Calculated properties

When AgC2N3 in Pnma, No. 62 (-3% uniaxial strain parallel to [001]) is calculated with LDA, the computed direct band gap is 3.653 eV. When Mg3BN3 in P4/mmm, No. 123 is calculated with r2SCAN, the computed direct band gap is 0.877 eV. When RbAlGeBr6 in P312 is calculated with r2SCAN, the computed direct band gap is 3.770 eV. We ran GW (G₀W₀@r²SCAN) on Sc2BiSbSe4Te2 in Cm, No. 8 and found that its computed direct band gap is 1.476 eV.